- reaction Ru(tmm)(CO)3(g) + 11/2 O2(g) → Ru(s) + 4 CO2(g) + 3 CO(g) + 3 H2O(g), tmm: trimethylenemethane: ωB97M(2) with measured sublimation enthalpies (remark: the same calculation in ωB97M-V missed its lab check) reaction enthalpy at 298 K -22.38 eV